DFT results

ZrSi3 in I4/mmm, tetragonal
functional: r²SCAN
energy of formation: -0.24 eV/atom

TaCo3CuAs4 in P21/m
functional: r2SCAN+rVV10
energy of formation: -0.25 eV/atom

MgBe5N4 in R3m, rhombohedral
functional: r²SCAN
energy of formation: -1.15 eV/atom

Hf4Ir3Cu in Pm, monoclinic
functional: r²SCAN
energy of formation: -0.83 eV/atom